First-principles data

At the HSE06 hybrid DFT level, Ga-site Pt (Pt<sub>Ga</sub>) in hexagonal GaN (charge -1, spin 1, about C3v symmetry, nucleus: Ga with 4 N at 1.91 to 1.97 Å, 3.18 Å from the atom with the most spin, mean of 6 alike) shows a quadrupole coupling eQVzz/h of ⁶⁹Ga of -12.6 MHz, a field-gradient asymmetry η of 0.35, a net spin on the atom (in its Voronoi cell) of 0.009 electrons, a net s spin on the atom (in its PAW sphere) of -0.001 electrons, a net p spin on the atom (in its PAW sphere) of -0.002 electrons and a net d spin on the atom (in its PAW sphere) of 0.005 electrons.

At the DD-PBE0 on HSE06 geometries level, interstitial C (C<sub>i</sub>) in β-Ga<sub>2</sub>O<sub>3</sub> (charge +1, spin 1/2, about C1 symmetry, nucleus: Ga with 6 O at 1.93 to 2.08 Å, 3.2 Å from the atom with the most spin) (remark: this charge is never the stable one) shows a quadrupole coupling eQVzz/h of ⁶⁹Ga of 19.1 MHz and a net spin on the atom (in its Voronoi cell) of 0.012 electrons.